At the r²SCAN+rVV10 level, rhombohedral Ba2Ni2Ir (R-3m, no. 166) shows a volume of 28.9 Å³/atom.

According to HSE06, rhombohedral PbSnSe2 (R3m, no. 160) has a volume of 28.7 Å³/atom.

At the r²SCAN+U level, orthorhombic Lu2CrSbO7 (Imma, no. 74) shows a volume of 11.7 Å³/atom.

According to r²SCAN, CaSiTeO6 (P-31c) has a volume of 11.8 Å³/atom.